First-principles data

chalcopyrite magnesium silicon phosphide, Hf_{Mg} defect, on 1 of 10 sublattice sites; PBEsol; substitution energy: 1.68 eV
InNbO4 (indium niobate) (space group P2/c, No. 13), Gd_{Nb} defect, on 1 of 4 sublattice sites; PBEsol; substitution energy: 3.66 eV
Co2ZrBSi (space group I4mm, No. 107), Pd_{Co} defect, on 1 of 10 sublattice sites; PET-OMat-S (machine-learned potential); substitution energy: 0.62 eV
Y2Pd3AgAl4 (space group C222), Au substituting for Pd (4-fold site), 1 in 9; optB88-vdW (remark: doubtful: it includes the strain energy of another functional's geometry); substitution energy: 0.27 eV
Nb3Se4 (space group P6_3/m, No. 176), Lu_{Nb} defect, on 1 of 12 sublattice sites; HSE06; substitution energy: -1.37 eV
InLa3O6 (space group Cmc2_1, No. 36), Cd_{In} defect, on 1 of 4 sublattice sites; r²SCAN+rVV10; substitution energy: 2.88 eV
Pt2ScY (space group Fm-3m, No. 225), Nb_{Sc} defect, on 1 of 8 sublattice sites; HSE06 (remark: doubtful: it includes the strain energy of another functional's geometry); substitution energy: 2.36 eV
Sb2Se2Te (space group R3m, No. 160), Ge_{Se} defect (6-fold site), on 1 of 14 sublattice sites; LDA (remark: doubtful: it includes the strain energy of another functional's geometry); substitution energy: 1.69 eV